AM05 predicts that ScAl2BN4 (No. 6) (remark: doubtful: it includes the strain energy of another functional's geometry) has an enthalpy of mixing ΔH_mix from the Pm end members ScAl3N4 and ScB3N4 of 154.9 meV/atom.